With r²SCAN, we obtain for a neutral Sn-on-Pd antisite (12-fold site) in Pd5SnGe (P4/mmm) (28-atom cell) a mean outward shift of the defect site's first shell of neighbours of 0.031 Å and a largest shift of a host atom of 0.166 Å.

Calculations on a neutral Ni vacancy (next to 4 Mn, 2 Ni and 6 Pd) in Mn<sub>2</sub>CoPd<sub>2</sub>Ni<sub>3</sub> (Pmm2) (periodic cell with 32 atoms) with r²SCAN yield a mean outward shift of the defect site's first shell of neighbours of -0.011 Å and a largest shift of a host atom of 0.084 Å.